Relaxed structures from a DFT study of these cases:
- MoCl5 adsorbed on a full inhibitor layer of 1,2-ethanedithiol (bound by ethanedithiol → C2H5S2* + ½ H2; 3.4 per nm²) on bare TiN(100)
- the reaction MoCl5 → MoCl4* + Cl* at a full inhibitor layer of 1,2-ethanedithiol (bound by ethanedithiol → C2H5S2* + ½ H2; 3.4 per nm²) on bare TiN(100)
- the reaction MoCl5 → MoCl5* (between the inhibitors) at a full inhibitor layer of 1,2-ethanedithiol (bound by ethanedithiol → C2H5S2* + ½ H2; 3.4 per nm²) on bare TiN(100)
- the reaction [C2H5S2]* + MoCl5 → Cl* + [C2H5S2]MoCl4* at a full inhibitor layer of 1,2-ethanedithiol (bound by ethanedithiol → C2H5S2* + ½ H2; 3.4 per nm²) on bare TiN(100)
- MoCl5 adsorbed on a full inhibitor layer of 1,2-ethanedithiol (bound by ethanedithiol → C2H5S2* + ½ H2; 3.4 per nm²), less one molecule per cell, on bare TiN(100)
- the reaction [C2H5S2]* + MoCl5 → Cl* + [C2H5S2]MoCl4* at a full inhibitor layer of 1,2-ethanedithiol (bound by ethanedithiol → C2H5S2* + ½ H2; 3.4 per nm²), less one molecule per cell, on bare TiN(100)

They can include metastable forms and reference structures, such as a clean host or a free molecule. Learned potentials proposed many of the starting structures, and made any amorphous part.

A slab (C12Cl5H30MoN80S12Ti80, net moment 2.5 μB), relaxed in r2SCAN+rVV10 with the first 80 atoms held:
220
Lattice="13.3585 0 0 0 13.3585 0 0 0 27.5" pbc="T T F"
N 0 0 6
N 6.679 0 6
Ti 4.676 0.668 6
Ti 11.355 0.668 6
N 2.672 1.336 6
N 9.351 1.336 6
Ti 0.668 2.004 6
Ti 7.347 2.004 6
N 5.343 2.672 6
N 12.023 2.672 6
Ti 3.34 3.34 6
Ti 10.019 3.34 6
N 1.336 4.008 6
N 8.015 4.008 6
Ti 6.011 4.676 6
Ti 12.691 4.676 6
N 4.008 5.343 6
N 10.687 5.343 6
Ti 2.004 6.011 6
Ti 8.683 6.011 6
N 0 6.679 6
N 6.679 6.679 6
Ti 4.676 7.347 6
Ti 11.355 7.347 6
N 2.672 8.015 6
N 9.351 8.015 6
Ti 0.668 8.683 6
Ti 7.347 8.683 6
N 5.343 9.351 6
N 12.023 9.351 6
Ti 3.34 10.019 6
Ti 10.019 10.019 6
N 1.336 10.687 6
N 8.015 10.687 6
Ti 6.011 11.355 6
Ti 12.691 11.355 6
N 4.008 12.023 6
N 10.687 12.023 6
Ti 2.004 12.691 6
Ti 8.683 12.691 6
Ti 0 0 8.112
Ti 6.679 0 8.112
N 4.676 0.668 8.112
N 11.355 0.668 8.112
Ti 2.672 1.336 8.112
Ti 9.351 1.336 8.112
N 0.668 2.004 8.112
N 7.347 2.004 8.112
Ti 5.343 2.672 8.112
Ti 12.023 2.672 8.112
N 3.34 3.34 8.112
N 10.019 3.34 8.112
Ti 1.336 4.008 8.112
Ti 8.015 4.008 8.112
N 6.011 4.676 8.112
N 12.691 4.676 8.112
Ti 4.008 5.343 8.112
Ti 10.687 5.343 8.112
N 2.004 6.011 8.112
N 8.683 6.011 8.112
Ti 0 6.679 8.112
Ti 6.679 6.679 8.112
N 4.676 7.347 8.112
N 11.355 7.347 8.112
Ti 2.672 8.015 8.112
Ti 9.351 8.015 8.112
N 0.668 8.683 8.112
N 7.347 8.683 8.112
Ti 5.343 9.351 8.112
Ti 12.023 9.351 8.112
N 3.34 10.019 8.112
N 10.019 10.019 8.112
Ti 1.336 10.687 8.112
Ti 8.015 10.687 8.112
N 6.011 11.355 8.112
N 12.691 11.355 8.112
Ti 4.008 12.023 8.112
Ti 10.687 12.023 8.112
N 2.004 12.691 8.112
N 8.683 12.691 8.112
N 13.354 -0.001 10.237
Ti 4.679 0.662 10.228
Ti 11.329 0.655 10.217
N 2.673 1.34 10.238
Ti 0.67 2.03 10.241
Ti 7.369 1.986 10.243
N 5.35 2.675 10.249
Ti 3.328 3.35 10.225
Ti 10.019 3.356 10.233
Ti 12.692 4.679 10.236
N 10.69 5.352 10.249
Ti 1.993 5.987 10.235
Ti 8.672 6.001 10.232
Ti 4.691 7.331 10.227
Ti 11.375 7.349 10.246
N 9.352 8.017 10.242
Ti 0.661 8.695 10.238
Ti 7.332 8.668 10.24
N 12.018 9.345 10.247
N 5.342 9.353 10.248
Ti 3.337 10.021 10.198
Ti 10.021 10.038 10.25
N 8.012 10.678 10.25
Ti 12.677 11.326 10.23
N 4.012 12.023 10.246
N 10.685 12.019 10.249
Ti 2.006 12.69 10.2
Ti 8.679 12.68 10.232
N 6.683 0 10.262
N 9.354 1.338 10.291
N 12.017 2.668 10.265
N 1.33 4.007 10.252
N 8.01 4.003 10.251
Ti 6.018 4.699 10.251
N 4.005 5.343 10.258
N 0.007 6.682 10.265
N 6.681 6.678 10.264
N 2.673 8.009 10.257
N 1.331 10.688 10.252
Ti 6.029 11.37 10.259
N 11.383 0.62 12.247
Ti 5.345 2.672 12.24
Ti 9.337 8.011 12.231
N 3.332 10.024 12.214
N 1.997 12.729 12.242
Ti 0.004 13.355 12.22
N 4.68 0.66 12.304
Ti 2.68 1.34 12.313
N 7.351 2.015 12.322
N 3.353 3.337 12.294
N 10 3.385 12.257
Ti 8.014 4.011 12.347
N 12.68 4.674 12.324
Ti 10.718 5.384 12.345
N 2.003 6.004 12.282
N 8.697 6.014 12.308
N 4.677 7.346 12.293
N 11.36 7.354 12.342
Ti 2.682 8.044 12.282
N 0.693 8.706 12.333
N 7.342 8.674 12.334
Ti 5.331 9.365 12.298
Ti 7.997 10.671 12.342
N 12.693 11.359 12.34
Ti 3.981 12.014 12.27
N 8.681 12.68 12.277
Ti 9.39 1.342 12.424
N 0.651 1.974 12.369
Ti 11.996 2.655 12.372
Ti 1.304 3.947 12.385
N 6.001 4.667 12.371
Ti 3.97 5.352 12.37
Ti 0.059 6.681 12.365
Ti 12.023 9.334 12.363
N 10.014 10.005 12.352
Ti 1.342 10.692 12.385
N 5.992 11.354 12.403
Ti 10.678 12.028 12.407
Ti 6.692 13.346 12.442
Ti 6.666 6.66 12.463
S 10.676 2.343 14.53
H 9.784 7.844 14.593
S 1.972 11.526 14.635
S 4.135 8.98 14.739
S 7.015 0.519 14.799
S 3.427 1.542 14.82
Cl 3.755 5.659 14.775
Cl 0.579 6.918 14.831
S 10.413 12.256 14.818
H 12.558 0.009 14.884
H 0.34 1.542 14.93
S 1.185 3.732 14.862
S 6.955 6.937 14.885
S 12.233 9.445 14.941
S 8.022 10.329 14.949
H 3.983 0.33 15.01
S 8.014 3.829 14.987
S 10.951 5.721 14.957
H 7.388 9.113 14.983
H 11.365 10.564 15.015
H 7.838 2.473 15.109
H 5.621 4.142 15.06
H 5.815 11.232 15.081
H 4.919 8.06 15.347
H 9.857 5.032 15.356
C 10.298 7.37 15.436
C 11.703 13.284 15.561
C 0.9 2.135 15.651
C 6.44 4.303 15.755
H 1.534 9.448 15.832
C 6.667 11.241 15.76
C 11.123 1.274 15.93
C 2.143 10.334 16.003
C 2.143 1.407 16.102
C 11.302 8.327 16.053
C 7.033 12.654 16.148
H 1.927 0.345 16.236
C 6.518 5.74 16.205
H 9.516 7.155 16.164
C 3.594 9.97 16.184
H 4.207 10.865 16.266
Mo 1.855 5.418 16.423
H 10.194 1.124 16.488
H 0.278 2.353 16.52
H 12.063 12.766 16.455
H 11.794 1.848 16.569
H 6.293 3.648 16.616
H 5.562 6.029 16.645
H 12.048 7.788 16.637
H 8.022 12.688 16.61
H 10.761 9.003 16.718
H 6.426 10.66 16.653
H 1.78 10.825 16.911
H 6.304 13.003 16.885
H 2.554 1.85 17.007
H 7.294 5.851 16.966
H 3.735 9.322 17.048
Cl 3.323 4.085 17.713
Cl 13.324 4.969 17.735
Cl 2.484 7.324 17.691

A slab (C12Cl5H30MoN80S12Ti80, net moment 2.9 μB), relaxed in r2SCAN+rVV10 with the first 80 atoms held:
220
Lattice="13.3585 0 0 0 13.3585 0 0 0 27.5" pbc="T T F"
N 0 0 6
N 6.679 0 6
Ti 4.676 0.668 6
Ti 11.355 0.668 6
N 2.672 1.336 6
N 9.351 1.336 6
Ti 0.668 2.004 6
Ti 7.347 2.004 6
N 5.343 2.672 6
N 12.023 2.672 6
Ti 3.34 3.34 6
Ti 10.019 3.34 6
N 1.336 4.008 6
N 8.015 4.008 6
Ti 6.011 4.676 6
Ti 12.691 4.676 6
N 4.008 5.343 6
N 10.687 5.343 6
Ti 2.004 6.011 6
Ti 8.683 6.011 6
N 0 6.679 6
N 6.679 6.679 6
Ti 4.676 7.347 6
Ti 11.355 7.347 6
N 2.672 8.015 6
N 9.351 8.015 6
Ti 0.668 8.683 6
Ti 7.347 8.683 6
N 5.343 9.351 6
N 12.023 9.351 6
Ti 3.34 10.019 6
Ti 10.019 10.019 6
N 1.336 10.687 6
N 8.015 10.687 6
Ti 6.011 11.355 6
Ti 12.691 11.355 6
N 4.008 12.023 6
N 10.687 12.023 6
Ti 2.004 12.691 6
Ti 8.683 12.691 6
Ti 0 0 8.112
Ti 6.679 0 8.112
N 4.676 0.668 8.112
N 11.355 0.668 8.112
Ti 2.672 1.336 8.112
Ti 9.351 1.336 8.112
N 0.668 2.004 8.112
N 7.347 2.004 8.112
Ti 5.343 2.672 8.112
Ti 12.023 2.672 8.112
N 3.34 3.34 8.112
N 10.019 3.34 8.112
Ti 1.336 4.008 8.112
Ti 8.015 4.008 8.112
N 6.011 4.676 8.112
N 12.691 4.676 8.112
Ti 4.008 5.343 8.112
Ti 10.687 5.343 8.112
N 2.004 6.011 8.112
N 8.683 6.011 8.112
Ti 0 6.679 8.112
Ti 6.679 6.679 8.112
N 4.676 7.347 8.112
N 11.355 7.347 8.112
Ti 2.672 8.015 8.112
Ti 9.351 8.015 8.112
N 0.668 8.683 8.112
N 7.347 8.683 8.112
Ti 5.343 9.351 8.112
Ti 12.023 9.351 8.112
N 3.34 10.019 8.112
N 10.019 10.019 8.112
Ti 1.336 10.687 8.112
Ti 8.015 10.687 8.112
N 6.011 11.355 8.112
N 12.691 11.355 8.112
Ti 4.008 12.023 8.112
Ti 10.687 12.023 8.112
N 2.004 12.691 8.112
N 8.683 12.691 8.112
Ti 4.684 0.665 10.214
Ti 11.346 0.681 10.234
N 2.669 1.337 10.24
Ti 0.65 2.022 10.226
Ti 7.374 1.989 10.247
N 5.351 2.675 10.242
Ti 3.324 3.346 10.228
Ti 10.044 3.344 10.242
Ti 6.018 4.696 10.245
Ti 12.687 4.659 10.245
Ti 1.998 6.006 10.224
Ti 8.67 5.997 10.239
Ti 4.679 7.317 10.226
Ti 11.373 7.357 10.241
N 2.671 8.011 10.247
N 9.351 8.016 10.237
Ti 0.662 8.702 10.246
Ti 7.336 8.662 10.235
N 5.34 9.349 10.245
N 12.014 9.349 10.243
Ti 3.322 10.013 10.198
Ti 12.676 11.324 10.232
Ti 6.033 11.377 10.246
N 4.011 12.021 10.236
Ti 2.004 12.686 10.214
Ti 8.683 12.688 10.233
N 13.354 13.354 10.241
N 6.686 0.004 10.257
N 9.361 1.34 10.273
N 12.026 2.672 10.272
N 1.33 4.007 10.257
N 8.019 4 10.258
N 4.003 5.335 10.258
N 10.69 5.353 10.25
N 0.004 6.68 10.264
N 6.678 6.675 10.262
Ti 10.014 10.04 10.251
N 1.329 10.69 10.257
N 8.01 10.68 10.252
N 10.686 12.027 10.25
Ti 5.348 2.665 12.234
Ti 9.333 8.022 12.227
N 3.342 10.035 12.216
Ti 4 12.011 12.235
Ti 13.357 13.351 12.222
N 11.401 0.643 12.272
N 4.675 0.658 12.287
Ti 2.688 1.344 12.308
N 0.661 1.962 12.315
N 7.362 2.013 12.334
N 3.338 3.318 12.3
N 10.031 3.382 12.278
Ti 1.307 3.972 12.348
Ti 8.007 4.014 12.348
N 12.68 4.685 12.325
Ti 10.72 5.37 12.308
N 2.005 6.011 12.255
N 8.697 6.013 12.326
N 4.665 7.333 12.296
N 11.353 7.353 12.331
Ti 2.674 8.048 12.307
N 7.334 8.675 12.33
Ti 5.336 9.34 12.255
Ti 7.969 10.688 12.342
N 12.689 11.36 12.341
N 2.008 12.712 12.291
N 8.678 12.69 12.284
Ti 9.404 1.346 12.378
N 6.004 4.661 12.366
Ti 3.97 5.327 12.42
Ti 0.053 6.703 12.359
N 0.684 8.705 12.35
Ti 12.008 9.335 12.365
N 9.995 10.013 12.358
Ti 1.343 10.699 12.42
N 5.984 11.354 12.371
Ti 10.659 12.01 12.393
Ti 6.684 0.009 12.457
Ti 6.657 6.652 12.463
Ti 12.039 2.682 12.703
H 9.386 7.483 14.479
S 10.495 2.211 14.559
Cl 3.581 5.196 14.718
S 3.751 8.648 14.684
S 6.945 0.483 14.811
S 3.379 1.351 14.838
S 0.263 3.52 14.752
Cl 0.634 6.855 14.78
H 5.369 11.208 14.824
S 1.911 11.327 14.777
S 10.415 12.131 14.817
H 12.498 13.349 14.759
S 6.787 7 14.862
S 12.045 9.334 14.877
H 11.39 10.66 14.894
S 8.02 3.901 15.02
H 5.63 4.131 15.043
S 10.966 5.793 15.029
S 7.67 10.49 14.996
H 2.997 0.058 15.07
H 4.188 7.434 15.076
H 7.211 9.197 15.051
H 7.851 2.559 15.172
H 0.568 1.2 15.344
C 10.004 7.329 15.368
C 11.698 13.206 15.494
H 10.057 4.931 15.551
C 6.127 11.256 15.606
C 0.861 2.145 15.8
C 6.422 4.343 15.753
C 10.698 8.581 15.839
H 0.945 9.358 15.753
C 11.078 1.157 15.914
H 9.921 9.349 15.924
C 1.764 10.011 16.04
C 2.344 2.154 16.088
H 9.292 7.039 16.142
C 6.346 12.675 16.074
H 2.73 3.166 16.182
C 6.398 5.79 16.176
C 3.009 9.19 16.269
H 5.805 10.633 16.444
H 12.146 12.701 16.355
H 10.199 0.967 16.536
H 11.754 1.775 16.5
Mo 13.059 5.352 16.483
H 5.394 13.059 16.452
H 6.296 3.698 16.627
H 5.408 6.019 16.574
H 0.324 2.264 16.743
H 2.764 8.285 16.831
H 11.13 8.403 16.823
H 3.782 9.75 16.797
H 7.071 12.7 16.89
H 2.544 1.635 17.028
H 7.132 5.965 16.968
H 1.484 10.496 16.977
Cl 1.725 4.94 17.619
Cl 11.752 3.886 17.805
Cl 12.707 7.169 17.976

A slab (C12Cl5H30MoN80S12Ti80, net moment 2.9 μB), relaxed in r2SCAN+rVV10 with the first 80 atoms held:
220
Lattice="13.3585 0 0 0 13.3585 0 0 0 27.5" pbc="T T F"
N 0 0 6
N 6.679 0 6
Ti 4.676 0.668 6
Ti 11.355 0.668 6
N 2.672 1.336 6
N 9.351 1.336 6
Ti 0.668 2.004 6
Ti 7.347 2.004 6
N 5.343 2.672 6
N 12.023 2.672 6
Ti 3.34 3.34 6
Ti 10.019 3.34 6
N 1.336 4.008 6
N 8.015 4.008 6
Ti 6.011 4.676 6
Ti 12.691 4.676 6
N 4.008 5.343 6
N 10.687 5.343 6
Ti 2.004 6.011 6
Ti 8.683 6.011 6
N 0 6.679 6
N 6.679 6.679 6
Ti 4.676 7.347 6
Ti 11.355 7.347 6
N 2.672 8.015 6
N 9.351 8.015 6
Ti 0.668 8.683 6
Ti 7.347 8.683 6
N 5.343 9.351 6
N 12.023 9.351 6
Ti 3.34 10.019 6
Ti 10.019 10.019 6
N 1.336 10.687 6
N 8.015 10.687 6
Ti 6.011 11.355 6
Ti 12.691 11.355 6
N 4.008 12.023 6
N 10.687 12.023 6
Ti 2.004 12.691 6
Ti 8.683 12.691 6
Ti 0 0 8.112
Ti 6.679 0 8.112
N 4.676 0.668 8.112
N 11.355 0.668 8.112
Ti 2.672 1.336 8.112
Ti 9.351 1.336 8.112
N 0.668 2.004 8.112
N 7.347 2.004 8.112
Ti 5.343 2.672 8.112
Ti 12.023 2.672 8.112
N 3.34 3.34 8.112
N 10.019 3.34 8.112
Ti 1.336 4.008 8.112
Ti 8.015 4.008 8.112
N 6.011 4.676 8.112
N 12.691 4.676 8.112
Ti 4.008 5.343 8.112
Ti 10.687 5.343 8.112
N 2.004 6.011 8.112
N 8.683 6.011 8.112
Ti 0 6.679 8.112
Ti 6.679 6.679 8.112
N 4.676 7.347 8.112
N 11.355 7.347 8.112
Ti 2.672 8.015 8.112
Ti 9.351 8.015 8.112
N 0.668 8.683 8.112
N 7.347 8.683 8.112
Ti 5.343 9.351 8.112
Ti 12.023 9.351 8.112
N 3.34 10.019 8.112
N 10.019 10.019 8.112
Ti 1.336 10.687 8.112
Ti 8.015 10.687 8.112
N 6.011 11.355 8.112
N 12.691 11.355 8.112
Ti 4.008 12.023 8.112
Ti 10.687 12.023 8.112
N 2.004 12.691 8.112
N 8.683 12.691 8.112
Ti 4.686 0.667 10.214
Ti 11.348 0.683 10.235
N 2.669 1.336 10.239
Ti 0.649 2.021 10.226
Ti 7.375 1.991 10.246
N 5.352 2.676 10.241
Ti 3.325 3.347 10.225
Ti 10.045 3.343 10.247
Ti 6.019 4.696 10.243
Ti 12.685 4.659 10.249
Ti 2 6.008 10.223
Ti 8.672 5.996 10.238
Ti 4.676 7.317 10.226
Ti 11.372 7.359 10.24
N 9.351 8.015 10.234
Ti 0.662 8.703 10.249
Ti 7.339 8.663 10.232
N 5.339 9.349 10.243
Ti 3.318 10.011 10.201
Ti 12.679 11.32 10.23
Ti 6.033 11.379 10.24
N 4.01 12.021 10.233
N 10.686 12.027 10.246
Ti 2.002 12.684 10.212
Ti 8.681 12.692 10.235
N 13.354 13.352 10.241
N 6.686 0.006 10.256
N 9.362 1.34 10.269
N 12.026 2.672 10.274
N 1.329 4.007 10.258
N 8.02 4.001 10.259
N 4.003 5.335 10.257
N 10.691 5.353 10.258
N 0.004 6.679 10.265
N 6.678 6.676 10.26
N 2.67 8.012 10.25
N 12.014 9.347 10.254
Ti 10.015 10.036 10.253
N 1.329 10.69 10.257
N 8.011 10.682 10.252
Ti 5.349 2.666 12.233
N 2.01 6.007 12.247
Ti 9.324 8.02 12.231
Ti 5.341 9.338 12.245
N 3.347 10.035 12.231
Ti 4.004 12.011 12.225
Ti -0.001 13.352 12.222
N 11.402 0.638 12.273
N 4.676 0.659 12.289
Ti 2.69 1.342 12.304
N 0.661 1.96 12.313
N 7.363 2.014 12.332
N 3.338 3.316 12.296
N 10.032 3.38 12.289
Ti 1.31 3.966 12.346
Ti 8.008 4.016 12.349
N 12.68 4.685 12.331
Ti 10.709 5.378 12.319
N 8.696 6.011 12.32
N 4.667 7.337 12.304
N 11.353 7.348 12.317
Ti 2.679 8.053 12.317
N 7.334 8.68 12.323
N 9.993 10.016 12.347
Ti 7.961 10.698 12.34
N 12.685 11.356 12.342
N 2.011 12.711 12.291
N 8.681 12.692 12.296
Ti 9.401 1.342 12.369
N 6.005 4.663 12.365
Ti 3.972 5.328 12.415
Ti 0.054 6.694 12.359
Ti 6.657 6.657 12.449
N 0.68 8.706 12.364
Ti 12.016 9.333 12.407
Ti 1.339 10.705 12.431
N 5.984 11.358 12.358
Ti 10.661 12.002 12.357
Ti 6.682 0.017 12.456
Ti 12.037 2.678 12.705
H 9.503 8.443 14.384
S 10.489 2.16 14.57
Cl 3.591 5.16 14.712
Cl 0.68 6.811 14.746
S 3.677 8.616 14.747
S 6.927 0.491 14.821
S 3.379 1.346 14.839
S 0.278 3.492 14.753
S 6.87 7.044 14.841
S 1.809 11.312 14.784
H 5.267 11.274 14.759
S 10.415 12.066 14.839
H 12.504 13.268 14.839
S 11.79 9.137 14.885
S 8.033 3.922 15.023
H 5.65 4.179 15.043
S 7.559 10.542 15.014
H 11.155 10.734 14.959
H 3.017 0.047 15.055
S 11.001 5.724 15.096
H 4.018 7.366 15.129
H 7.125 9.239 15.077
H 7.828 2.585 15.171
H 0.572 1.16 15.296
C 10.162 8.434 15.268
H 0.781 9.275 15.55
C 11.682 13.143 15.549
H 10.236 4.717 15.581
C 5.997 11.304 15.57
C 0.85 2.095 15.782
C 6.441 4.397 15.751
C 11.046 1.1 15.936
C 10.103 7.083 15.939
H 9.059 6.771 15.967
H 9.676 9.137 15.953
C 1.548 9.93 15.952
C 2.325 2.101 16.102
C 6.224 12.714 16.057
H 2.703 3.112 16.24
C 6.422 5.851 16.154
C 2.783 9.121 16.269
H 5.631 10.673 16.384
H 12.089 12.643 16.431
H 5.267 13.127 16.388
H 10.154 0.914 16.54
H 11.713 1.718 16.535
Mo 13.151 5.33 16.468
H 5.422 6.094 16.52
H 6.307 3.767 16.634
H 0.289 2.192 16.714
H 2.504 8.205 16.797
H 10.538 7.126 16.937
H 3.497 9.686 16.87
H 1.159 10.353 16.882
H 6.908 12.717 16.908
H 2.511 1.549 17.026
H 7.13 6.028 16.968
Cl 1.826 4.987 17.618
Cl 11.871 3.875 17.835
Cl 12.769 7.236 17.845

A slab (C12H30N80S12Ti80), relaxed in r2SCAN+rVV10 with the first 80 atoms held:
214
Lattice="13.3585 0 0 0 13.3585 0 0 0 25" pbc="T T F"
N 0 0 6
N 6.679 0 6
Ti 4.676 0.668 6
Ti 11.355 0.668 6
N 2.672 1.336 6
N 9.351 1.336 6
Ti 0.668 2.004 6
Ti 7.347 2.004 6
N 5.343 2.672 6
N 12.023 2.672 6
Ti 3.34 3.34 6
Ti 10.019 3.34 6
N 1.336 4.008 6
N 8.015 4.008 6
Ti 6.011 4.676 6
Ti 12.691 4.676 6
N 4.008 5.343 6
N 10.687 5.343 6
Ti 2.004 6.011 6
Ti 8.683 6.011 6
N 0 6.679 6
N 6.679 6.679 6
Ti 4.676 7.347 6
Ti 11.355 7.347 6
N 2.672 8.015 6
N 9.351 8.015 6
Ti 0.668 8.683 6
Ti 7.347 8.683 6
N 5.343 9.351 6
N 12.023 9.351 6
Ti 3.34 10.019 6
Ti 10.019 10.019 6
N 1.336 10.687 6
N 8.015 10.687 6
Ti 6.011 11.355 6
Ti 12.691 11.355 6
N 4.008 12.023 6
N 10.687 12.023 6
Ti 2.004 12.691 6
Ti 8.683 12.691 6
Ti 0 0 8.112
Ti 6.679 0 8.112
N 4.676 0.668 8.112
N 11.355 0.668 8.112
Ti 2.672 1.336 8.112
Ti 9.351 1.336 8.112
N 0.668 2.004 8.112
N 7.347 2.004 8.112
Ti 5.343 2.672 8.112
Ti 12.023 2.672 8.112
N 3.34 3.34 8.112
N 10.019 3.34 8.112
Ti 1.336 4.008 8.112
Ti 8.015 4.008 8.112
N 6.011 4.676 8.112
N 12.691 4.676 8.112
Ti 4.008 5.343 8.112
Ti 10.687 5.343 8.112
N 2.004 6.011 8.112
N 8.683 6.011 8.112
Ti 0 6.679 8.112
Ti 6.679 6.679 8.112
N 4.676 7.347 8.112
N 11.355 7.347 8.112
Ti 2.672 8.015 8.112
Ti 9.351 8.015 8.112
N 0.668 8.683 8.112
N 7.347 8.683 8.112
Ti 5.343 9.351 8.112
Ti 12.023 9.351 8.112
N 3.34 10.019 8.112
N 10.019 10.019 8.112
Ti 1.336 10.687 8.112
Ti 8.015 10.687 8.112
N 6.011 11.355 8.112
N 12.691 11.355 8.112
Ti 4.008 12.023 8.112
Ti 10.687 12.023 8.112
N 2.004 12.691 8.112
N 8.683 12.691 8.112
Ti 4.689 0.667 10.213
Ti 11.351 0.686 10.24
N 2.67 1.33 10.236
Ti 0.657 2.024 10.223
Ti 7.375 1.986 10.247
N 5.35 2.675 10.236
Ti 3.314 3.324 10.243
Ti 10.037 3.347 10.249
Ti 12.679 4.643 10.235
Ti 6.032 4.69 10.236
N 4.004 5.337 10.242
N 10.684 5.352 10.248
Ti 1.99 6.006 10.233
Ti 8.669 6 10.236
Ti 4.685 7.344 10.219
Ti 11.357 7.359 10.223
N 2.667 8.008 10.243
N 9.347 8.018 10.233
Ti 7.34 8.671 10.24
N 5.341 9.357 10.239
Ti 3.319 10.012 10.199
Ti 12.68 11.319 10.225
Ti 6.032 11.374 10.247
N 4.012 12.022 10.236
N 10.69 12.028 10.246
Ti 2.006 12.688 10.224
Ti 8.685 12.69 10.241
N 13.356 13.353 10.241
N 6.688 0.003 10.26
N 9.362 1.339 10.267
N 12.024 2.669 10.28
N 1.33 4.008 10.253
N 8.022 4 10.254
N 6.678 6.68 10.254
N 13.356 6.679 10.251
Ti 0.666 8.712 10.251
N 12.017 9.347 10.254
Ti 10.02 10.037 10.257
N 1.331 10.692 10.254
N 8.014 10.684 10.253
Ti 5.346 2.66 12.225
Ti 3.992 5.335 12.23
Ti 0.019 6.692 12.249
Ti 9.332 8.027 12.228
Ti 5.325 9.346 12.249
N 3.338 10.036 12.221
Ti 4.002 12.017 12.229
Ti 0.004 13.351 12.216
N 11.403 0.645 12.282
N 4.679 0.663 12.294
Ti 2.692 1.342 12.304
N 0.669 1.948 12.291
N 7.36 2.014 12.334
N 10.029 3.381 12.298
Ti 7.993 4.016 12.336
N 12.669 4.698 12.292
Ti 10.678 5.378 12.325
N 8.684 6.02 12.34
N 4.672 7.335 12.301
N 11.345 7.351 12.283
Ti 2.667 8.017 12.29
N 7.332 8.682 12.346
Ti 7.972 10.697 12.337
N 12.695 11.352 12.335
Ti 10.676 11.995 12.335
N 2.009 12.701 12.315
N 8.696 12.693 12.321
Ti 6.68 0.013 12.437
Ti 9.407 1.341 12.354
N 3.349 3.343 12.394
Ti 1.332 3.987 12.355
N 5.999 4.668 12.35
N 2.003 6.008 12.377
Ti 6.662 6.67 12.4
N 0.681 8.678 12.39
Ti 12.037 9.326 12.401
N 10.006 10.014 12.369
Ti 1.347 10.695 12.411
N 5.985 11.356 12.369
Ti 12.053 2.696 12.68
H 9.637 8.446 14.412
S 10.488 2.185 14.607
S 0.258 3.693 14.624
H 5.471 4.106 14.619
S 3.775 8.563 14.685
H 12.607 0.053 14.786
S 6.916 0.454 14.849
H 5.344 11.149 14.764
S 1.793 11.21 14.828
S 3.219 1.237 14.884
S 11.182 5.763 14.926
S 6.737 6.931 14.939
S 11.967 8.965 14.9
S 10.602 12.059 14.899
S 7.843 3.907 15.031
S 7.673 10.569 15.031
H 11.348 10.851 15.03
H 7.716 2.553 15.148
H 4.872 7.787 15.053
H 7.297 9.265 15.109
H 2.527 0.131 15.282
C 10.293 8.371 15.294
C 6.112 4.246 15.493
H 10.666 4.641 15.476
C 11.834 13.225 15.539
H 0.534 1.502 15.624
H 1.049 9.028 15.554
C 6.063 11.235 15.58
H 2.872 3.42 15.696
C 0.909 2.503 15.84
H 9.164 6.66 15.912
C 10.209 6.977 15.879
C 11.136 1.146 15.955
C 2.421 2.461 15.962
C 5.983 5.657 16.018
H 9.849 9.068 16.012
C 1.719 9.782 15.966
C 6.183 12.664 16.054
H 4.922 5.889 16.166
H 5.835 3.512 16.254
C 3.073 9.165 16.256
H 5.179 13.018 16.309
H 5.742 10.589 16.4
H 12.32 12.748 16.394
H 11.821 1.777 16.525
H 10.286 0.907 16.598
H 3.758 9.897 16.686
H 0.487 2.811 16.801
H 10.638 6.969 16.883
H 2.97 8.316 16.937
H 1.277 10.128 16.904
H 2.726 2.217 16.982
H 6.483 5.742 16.986
H 6.804 12.713 16.952
